DFT results

According to HSE06 on r²SCAN+rVV10 geometries, tetragonal (P42/nmc) Hf₀.₅Zr₀.₅O₂ with S on 6.25% of the anion sites (unstressed, disorder represented by a single Hf₁₆Zr₁₆O₆₀S₄ quasirandom cell) (remark: not checked against measurements; the tetragonal cell is distorted, and is tetragonal only on average) has a highest occupied level relative to that of the polar Pca2_1 phase, aligned at the anions of 0.41 eV and a CBO with respect to the polar Pca21 phase, aligned at the anions of 0.15 eV.
According to HSE06 on r²SCAN+rVV10 geometries, P42/nmc tetragonal ZrO₂ containing 6.25% magnesium and 6.25% tungsten on the metal sites (unstressed, disorder represented by a single Zr₂₈Mg₂W₂O₆₄ quasirandom cell) (remark: not checked against measurements; the tetragonal cell is distorted, and is tetragonal only on average) has a highest occupied level relative to that of the polar Pca2_1 phase, aligned at the anions of -0.14 eV and a CBO with respect to the polar Pca21 phase, aligned at the anions of 0.20 eV.
At the HSE06 on r²SCAN+rVV10 geometries level, non-polar orthorhombic (Pbcn) Hf0.5Zr0.5O2 with N on 3.12% of the anion sites and F on 3.12% of the anion sites (unstressed, disorder represented by a single Hf₁₆Zr₁₆O₆₀N₂F₂ quasirandom cell) (remark: not checked against measurements) shows a highest occupied level relative to that of the polar Pca2_1 phase, aligned at the anions of 0.12 eV and a CBO with respect to the polar Pca21 phase, aligned at the anions of 0.25 eV.
At the HSE06 on r²SCAN+rVV10 geometries level, antipolar orthorhombic (Pbca) Hf0.75Zr0.25O2 with Al on 6.25% of the cation sites and compensating vacancies on 1.56% of the O sites (stress-free, one quasi-random Hf23Zr7Al2O63 cell) (remark: not checked against measurements) shows a highest occupied level relative to that of the polar Pca2_1 phase, aligned at the anions of 0.02 eV and a CBO with respect to the polar Pca21 phase, aligned at the anions of 0.13 eV.